Simulation summary

CuV$_{2}$O$_{6}$ (copper vanadium oxide) [P$\bar{1}$] by r2SCAN+U -> modulus of elasticity in tension 74 GPa
stannite CuZn$_{2}$GaSe$_{4}$ by HSE06 hybrid DFT -> modulus of elasticity in tension 77.6 GPa, G 30 GPa, bulk modulus 63 GPa
Mn$_{6}$FeZnN$_{2}$ (manganese iron zinc nitride) [P4/mmm] by r2SCAN meta-GGA -> modulus of elasticity in tension 212 GPa
CaAl2Si2-type BaMg$_{2}$As$_{2}$ by HSE06 hybrid DFT -> modulus of elasticity in tension 86.4 GPa, G 36 GPa, bulk modulus 48 GPa, universal elastic anisotropy index A^U 0.15
NaSrAs (sodium strontium arsenide) [P$\bar{6}$2m] by HSE06 hybrid DFT -> modulus of elasticity in tension 68.1 GPa, G 29 GPa, bulk modulus 37 GPa, universal elastic anisotropy index A^U 0.040
Sr$_{3}$RuO$_{6}$ (strontium ruthenium oxide) [R$\bar{3}$] by r2SCAN meta-GGA -> modulus of elasticity in tension 85 GPa
Na3Ca3AlAs4 [P63mc] by HSE06 hybrid DFT -> modulus of elasticity in tension 57.1 GPa, G 23 GPa, bulk modulus 39 GPa, universal elastic anisotropy index A^U 0.12